[DD-PBE0] single F-for-O substitution in a low-density model of amorphous InGaZnO4 at 4.75 g/cm³, average over sites (remark: a learned potential made the glass; not checked against measurements; a lower hop is often missed; one hop doesn't show how mobile it is): lowest single-hop barrier (charge +1, F moves to another place) = 1.68 eV
[HSE06] a-In-Zn-O (In:Zn = 1:3) containing an H_i defect, arithmetic mean of 6 sites, each with 2 In and 1 Zn adjacent to the hydroxyl group's O atom (remark: a learned potential made the glass; not checked against measurements): lowest single-hop barrier (charge +1, the proton moves to another O) = 0.52 eV
[DD-PBE0] interstitial O in amorphous Ga-Zn oxide (Ga:Zn = 1:5), mean over sites (remark: a learned potential made the glass; not checked against measurements; it may sooner change its charge at some sites; a lower hop is often missed): lowest single-hop barrier (charge -2, the spare oxide ion moves on) = 0.81 eV
[r2SCAN] a-In-Mg-O (In:Mg = 5:1) containing an H_i defect, average over sites (remark: a learned potential made the glass; not checked against measurements; in r2SCAN it would probably ionise first at some sites): lowest single-hop barrier (charge -1, H moves among the metals) = 0.70 eV
[DD-PBE0] substitutional H on an O site in amorphous tin zinc oxide (Sn/Zn = 2/1), average over sites (remark: a learned potential made the glass; not checked against measurements): lowest single-hop barrier (charge +1, H moves among the metals) = 1.93 eV